DFT results

compound; space group; method; energy of the dominant peak in the electron energy-loss spectrum from time-dependent DFT [eV]
AlHS2; Cc; time-dependent LDA; 18.4
CrS2; P42/mnm; time-dependent LDA; 22.5